SevenNet-0 (machine-learned potential) predicts that HfVNb2N4 (space group P2/m) has a mean atomic volume of 10.7 Å³ per atom.
GFN1-xTB (tight binding) predicts that trigonal W₂S₃Se (space group P3m1, trigonal) (at 1.5 GPa) has a mean atomic volume of 17.0 Å³ per atom.